DFT results

crystal & space group & case & method & remark & result \\
\hline
orthorhombic W$_3$Ag & Immm & - & LDA & - & calculated band gap 0.0 eV \\
Ce3CoSn & Pm-3m & - & r²SCAN & doubtful & energy of formation -0.4 eV per atom \\
trigonal Ga$_3$AlPAs$_3$ & P3m1 & - & r2SCAN+SOC & - & energy of formation -0.5 eV per atom \\
BaSn3Te4 & Cmmm & - & PET-MAD-S 1.6 (machine-learned potential) & - & bulk modulus 37 GPa \\
MgLa2Hg3 & P4/mmm & - & HSE06 & doubtful: it relaxed to a cell whose proportions differ from the given one's by over 8% & density of states within about 0.2 eV of the Fermi level 0.690 states/eV per atom \\
tetragonal K$_2$NaZnF$_6$ & I4/m & - & HSE06 & doubtful: the average over energy may be far from the value at the Fermi level itself, and can even change the other way & density of states within about 0.2 eV of the Fermi level 0.623 states/eV per atom \\
rhombohedral CuFe$_2$IO$_6$ & R3 & - & HISS & doubtful: the cell is unstable against strain in DFT & elastic constant C11 145.6 GPa; elastic constant C12 144.4 GPa; elastic constant C13 38.07 GPa; elastic constant C33 121.6 GPa; elastic constant C44 -22.00 GPa \\
trigonal CoBi$_2$O$_6$ & P-31m & +2.4% axial strain in the [0001] direction & LDA+U & - & net moment 0.3 μB per atom \\
orthorhombic HfZr$_3$C$_4$ & Cmmm & - & HSE06 & - & volume 13 Å³ per atom \\
CaZnOTe & P63mc & - & PET-OMAD-S (machine-learned potential) & - & volume 21 Å³ per atom \\
CaLa2Te3 & P-3m1 & +3.6% shear strain between [0001] and [1-100] & OFR2 & - & density of states within about 0.2 eV of the Fermi level 0.466 states/eV per atom; energy relative to the unstrained cell 5.952 meV/atom; shear stress 1.661 GPa \\
NiAg4Sn & C2/m & on the lattice of PdAg4Sn & LDA & - & density of states within about 0.2 eV of the Fermi level 0.441 states/eV per atom \\